First-principles data

Calculations on adsorbed atomic Se on the (111) surface of Cu (Fm-3m) (unreconstructed, with the A step (close-packed, with a square microfacet), on the vicinal (557) surface with terraces 12.4 Å wide, one Se per 7.6 Å of step, with Se in the terrace's middle, in an hcp hollow, bonded to 3 Cu of the terrace) with RPBE on rescaled PBEsol geometries (remark: not checked against measurements) yield a relative energy ΔE with respect to the most favorable terrace site of 0.09 eV.